Formula, Space group, Case, Method, Remark, log10 of the vacancy concentration per host atom required to trap 50% of the Ar at 100 °C, log10 of the vacancy concentration per host atom required to trap 50% of the Ar at 400 °C, log10 of the vacancy concentration per host atom required to trap 50% of the Ar at 800 °C
AlNi, Pm-3m, one Ar atom captured by the Al monovacancy, r²SCAN+rVV10 on rescaled r²SCAN geometries, "not checked against measurements; the small cell strains the interstitial, raising its energy; the lone vacancy reconstructs, with one Ni atom moved from its own site to a site of Al", -74.6, -40.8, -25.2
TiN, Fm-3m, one Ar atom captured by the N monovacancy, RPBE on rescaled r²SCAN geometries, "not checked against measurements; the small cell strains the interstitial, raising its energy", -78.4, -43.0, -26.6
Mo, Im-3m, Ar trapped at a vacancy, RPBE on rescaled r²SCAN geometries, not checked against measurements, -98.3, -54.7, -34.5
Al3Sc, Pm-3m, Ar trapped at a vacancy of Al, PBEsol on rescaled r²SCAN geometries, "not checked against measurements; the small cell strains the interstitial, raising its energy", -53.7, -29.7, -18.6